First-principles data

We ran DFT-PBEsol on Co2Cu3 (R-3m) and found that its magnetic moment is 0.61 μB per atom.
We ran MACE-MPA-0 (machine-learned potential) on Pt6AgIn (P4/mmm) ((110) biaxial strain, ε = +2%) and found that its volume is 16.6 Å³ per atom.
We ran HSEsol on a sheet of MnFeSSe (+2.4% uniaxial strain in its plane, at right angles to a shortest lattice vector, other dimensions held) (remark: doubtful) and found that its magnetic moment is 0.25 μB per atom.
When SnSi5 (Imm2) (pressure: 0.5 GPa) is calculated with optB86b-vdW (remark: doubtful), the electron effective mass is 0.27 electron masses.
We ran rSCAN on VNbO4 (P-421m) (ISPIN = 1) and found that its theoretical band gap is 0.00 eV.
We ran PBE+U on LiMn2N2F2 (Cm) (remark: not the ground state) and found that its theoretical band gap is 0.68 eV.
We ran MACE-MPA-0 (machine-learned potential) on a sheet of BN (remark: without LO-TO splitting) and found that its highest zone-center phonon is 747 cm⁻¹.
When NbSbO5 (Cc) is calculated with SevenNet-l3i5 (machine-learned potential), the volume is 12.3 Å³ per atom.
We ran DFT-PBE on Pb2Si3 (Cm) (remark: doubtful) and found that its density of states within about 0.2 eV of the Fermi level is 0.075 states/eV per atom.
We ran DFT-PBE on ordered CuAl0.5Ga0.5O2 (P-3m1) and found that its formation energy is -1.69 eV per atom.
When ZnSiAs2 (P3m1) is calculated with DFT (LDA), the density of states within about 0.2 eV of the Fermi level is 0.210 states/eV per atom and the mean Fermi velocity is 4.180 10⁵ m/s.
We ran WC on Na6S5O (P3) (uniaxial strain ∥ [1-100]: -1%) and found that its theoretical band gap is 0.78 eV.
When BeZnO2 (I-42d) is calculated with PBE0@PBE, the theoretical smallest direct gap is 5.167 eV.
We ran DFT-PBE on SmO (Fm-3m) (at 3 GPa) and found that its magnetic moment is 2.93 μB per atom.
When Cu2GaScO4 (P-3m1) is calculated with DFT-PBEsol (remark: without LO-TO splitting), the highest zone-center phonon is 744 cm⁻¹.
When FeCo (Pm-3m) (lattice parameters set to TiCo values) is calculated with PET-OMat-S (machine-learned potential), the longitudinal speed of sound in a polycrystal is 5.427 km/s, the transverse speed of sound in a polycrystal is 2.775 km/s and the elastic Debye temperature is 391.0 K.